Computed values

According to DFT-r2SCAN, an In atom (bonded to 5 O; 3.23 Å from the defect) at an O vacancy (charge 0; the missing O was bonded to 3 In; nearest metals In at 1.7 Å, In at 1.8 Å, In at 2.1 Å, Zn at 3.1 Å and In at 3.2 Å) in amorphous InGaZnO4 (remark: not checked against measurements; a learned potential made the glass; with the core hole its sign may differ) has an In 1s BE shift (initial state only) vs. mean In BE of the defect-free film of -0.19 eV and an initial-state In 1s core-level binding energy shift relative to the same atom in the defect-free structure of -0.02 eV.